a-InGaZnO4 (cooling rate 270 K/ps), O atom (bonded to 1 In, 1 Ga and 1 Zn; 3.46 Å from the defect) at an O vacancy holding one H (charge +1; as H on metal; the missing O was bonded to 2 In and 1 Zn; nearest metals Zn at 1.9 Å, In at 2.1 Å, In at 2.3 Å, Ga at 3.2 Å and Ga at 3.3 Å) by LAK on r2SCAN geometries (remark: such values missed their lab check; a learned potential made the glass) -> NQCC C_Q for ¹⁷O 4.19 MHz
non-crystalline In–Ga–Zn oxide with [In]:[Ga]:[Zn] = 4:1:1, O atom (bonded to 3 In; 3.81 Å from the defect) at interstitial H (charge -1; as a hydroxyl; nearest metals Zn at 2.5 Å, In at 2.8 Å, In at 2.8 Å, Ga at 3.0 Å and Ga at 3.1 Å) by HSE06 on r2SCAN geometries (remark: such values missed their lab check; a learned potential made the glass; it may ionize in a larger cell; metals trap two of the electrons, and in HSE06 such forms are almost never as stable as charge +1) -> NQCC C_Q for ¹⁷O 5.42 MHz
amorphous In-Ga oxide (In:Ga = 2:1), O atom (bonded to 3 In at 2.06 to 2.23 Å), defect-free, quenched sample 1 by HSE06 on r2SCAN geometries (remark: such values missed their lab check; a learned potential made the glass) -> NQCC C_Q for ¹⁷O -3.19 MHz
amorphous In-Ga-Zn oxide (In:Ga:Zn = 3:1:1), O atom (bonded to 2 In and 2 Zn at 1.96 to 2.18 Å), defect-free, quenched sample 2 by HSE06 on r2SCAN geometries (remark: such values missed their lab check; a learned potential made the glass) -> NQCC C_Q for ¹⁷O -3.49 MHz